Calculated properties

Q: What does DFT (LDA) give for Rh incorporated on the Si sublattice (Rh_{Si}) in orthorhombic SiS₂ (25% Rh)?
A: The calculated largest gap near E_F is 0.821 eV and the calculated HOMO-LUMO energy gap ΔE_HL is 0.101 eV.

Task: estimate the r2SCAN+rVV10 result for a two-dimensional crystal of Ni₂MnS₆ [C2/m] (2 layers).
Answer: largest on-site spin moment 3.033 Bohr magnetons

Task: estimate the DFT-r2SCAN result for a slab model of the (010) surface of CoFeSi (about 7 Å thick) (remark: doubtful).
Answer: average DOS within approximately ±0.2 eV of the Fermi level 0.438 states/eV per atom, spin polarization near the Fermi level -31.12 % and largest on-site spin moment 2.857 Bohr magnetons

Task: estimate the DFT-PBEsol result for Zn substituting for Nb in ferroelectric LiNbO3 [R3c] (1 in 8).
Answer: energy of substitution 11.0 eV

Task: estimate the DFT (LDA) result for the (010) surface plane of TiWHf₂O₈ [Imm2] (10.1 Å film).
Answer: calculated band gap 0.0 eV

Q: What does DFT (LDA) give for a neutral In-on-Al antisite (site 1 of 3) in Sc6InAl5 [Immm] (24-atom cell, from the pure elements) (remark: doubtful: it includes the strain energy of another functional's geometry)?
A: The formation enthalpy is -0.1 eV.

Task: estimate the DFT-PBEsol result for a neutral In vacancy defect (Vac_{In}) (site 2 of 4) in In₄N₃P [P3m1] (32-atom cell, from the pure elements).
Answer: formation enthalpy 4.7 eV

Task: estimate the DFT-r2SCAN result for the (010) surface plane of V₃Ti₂Si₄ [P2₁/c] (6.4 Å film).
Answer: mean nearest-neighbour distance 2.443 Å, film thickness measured between the outermost atomic centers 5.281 Å and shortest interatomic distance 2.351 Å

Q: What does DFT-HSE06 give for the (001) surface plane of BiCa₂Na₃O₆ [Fddd] (14.9 Å film)?
A: The electron affinity is 1.9 eV.

Q: What does SCAN give for Zr incorporated on the Sr sublattice (Zr_{Sr}) in cubic perovskite FeSrO₃ [Pm3̄m] (25% Zr)?
A: The average DOS within approximately ±0.4 eV of the Fermi level is 0.195 states/eV per atom, the spin polarization near the Fermi level is 28.70 %, the M_tot per cell is 17.96 Bohr magnetons and the largest on-site spin moment is 3.787 Bohr magnetons.

Q: What does DFT (LDA) give for ordered TaW₀.₅Mo₀.₅S₄ [P3m1]?
A: The average DOS within approximately ±0.4 eV of the Fermi level is 0.334 states/eV per atom.

Q: What does CHGNet 0.3.0 (machine-learned potential) give for Al₃WMo₂O₁₂ [C2/m]?
A: The bulk elastic modulus is 156 GPa.

Task: estimate the PET-OMAD-S (machine-learned potential) result for Ge incorporated on the W sublattice (Ge_{W}) in W₂B [I4/mcm] (1 in 16).
Answer: energy of substitution 2.0 eV

Task: estimate the DFT-HSE06 result for Sb incorporated on the Si sublattice (Sb_{Si}) in CdCu₂SiSe₂Te₂ [C2] (1 in 5) (remark: doubtful).
Answer: calculated largest gap near E_F 0.461 eV and M_tot per cell 1 Bohr magnetons

Q: What does DFT-PBEsol give for Al₅Mn₂Sc [I4/mmm]?
A: The magnetic moment per atom is 0.5 μB/atom.

Q: What does DFT-HSE06 give for the (10-10) surface of Nb2Cu3Al [P63/mmc] (8.5 Å film) (remark: doubtful: it includes the strain energy of another functional's geometry)?
A: The specific surface energy is 2.0 J m⁻².

Q: What does DFT (LDA) give for the (100) surface of Ti2Pt2Pd [P4/mbm] (10.9 Å film)?
A: The workfunction is 4.3 eV.

Task: estimate the SCAN result for WVGeSi₃ [Amm2].
Answer: average DOS within approximately ±0.4 eV of the Fermi level 0.321 states/eV per atom

Q: What does SCAN give for PtSn₂NbSe₈ [P2/m]?
A: The average DOS within approximately ±0.4 eV of the Fermi level is 0.306 states/eV per atom.

Q: What does DFT-r2SCAN give for the (110) surface plane of Al₄NiPtIr₂ [P4mm] (10.4 Å film)?
A: The mean nearest-neighbour distance is 2.516 Å, the film thickness measured between the outermost atomic centers is 8.719 Å and the shortest interatomic distance is 2.401 Å.

Q: What does DFT-HSE06 give for the (110) surface of ZrTi3Nb3 [P21/m] (7.7 Å film)?
A: The average DOS within approximately ±0.2 eV of the Fermi level is 0.857 states/eV per atom.

Q: What does PET-OMat-S (machine-learned potential) give for the (100) surface of MgZnS2 [Pnma] (9.4 Å film)?
A: The specific surface energy is 0.4 J m⁻².

Task: estimate the SevenNet-0 (machine-learned potential) result for the (110) surface plane of ULaAs₂ [P4/mmm] (5.9 Å film).
Answer: specific surface energy 0.6 J m⁻²

Task: estimate the DFT-r2SCAN result for Ni incorporated on the Ir sublattice (Ni_{Ir}) in IrCa₄ [I4₁/amd] (1 in 6).
Answer: energy of substitution 1.4 eV